Calculated properties

| crystal | case | method | remark | result |
|---|---|---|---|---|
| the reaction SiF2I* → SiFI* + F* on Si/Ti-terminated Ti5Si3(0001) | - | r2SCAN+rVV10//rev-vdW-DF2 | not checked against measurements; run without spin, with rev-vdW-DF2's change with spin added; the program warned about an electronic state | ΔE_rxn (species adsorbed separately) -1.08 eV |
| amorphous Si2N2O with surface concentrations [NH2] = 1.7 nm⁻², [OH] = 3.4 nm⁻² and [NH] = 3.4 nm⁻² | etch step (*O)Si(OH)3 + H2O(g) → *OH + Si(OH)4(g) (H2O breaking the last Si-O back bond; once the site has reacted with 2 H2O), reaction site: Si, initial bonds to O: 1.62, 1.62, 1.63 and 1.63 Å, bond broken: 1.62 Å, cell area: 1.18 nm² | rev-vdW-DF2//r2SCAN+rVV10 | not checked against measurements; its edge-sharing tetrahedra may be unusually reactive; one patch of a glass that a learned potential made; one site of one small amorphous model; the surface is metastable, as it has a lower form | relative energy of the separated products (separated reactants = 0) 0.84 eV; ΔE_rxn from isolated reactants to adsorbed products (before desorption) -0.16 eV; desorption energy of the gas-phase product 1.00 eV |
| clean AlN(11-20) | reaction Zn(C2H5)2(g) → ZnC2H5* + C2H5* (dissociative adsorption; ZnC2H5 goes to the N atom and C2H5 to the Al atom) at two bonded surface atoms (bare Al and bare N), 1.07 nm² cell | RPBE//r2SCAN+rVV10 | not checked against measurements; the path is probably at a poor site | reaction energy relative to the separated reactants -0.33 eV |
| scission of surface-bound Hf(NH2)I4 into surface-bound HfI4 and NH2 on the Hf/N termination of HfN(100) | - | RPBE//rev-vdW-DF2 | this method puts whole depositions too far uphill | ΔE_rxn (species adsorbed separately) 0.14 eV |